First-principles data

Calculations on the Ge–S complex (GeAl–SN) in wurtzite AlN (lowest-energy structure taken separately for each charge) with HSE06 (remark: the pair may not be bound; not checked against measurements) yield a (+2/0) charge transition level above the VBM at -1.5% hydrostatic volume change of 3.914 eV, a (+2/0) charge transition level above the VBM at +1.5% hydrostatic volume change of 3.826 eV, an ε(+2/0) − E_VBM at -2% biaxial (001) strain of 4.050 eV, an ε(+2/0) − E_VBM at +2% biaxial (001) strain of 3.662 eV, an ε(+2/0) − E_VBM for the lowest-energy orientation under [100] uniaxial stress at -1% strain of 3.908 eV and an ε(+2/0) − E_VBM for the lowest-energy orientation under [100] uniaxial stress at +1% strain of 3.828 eV.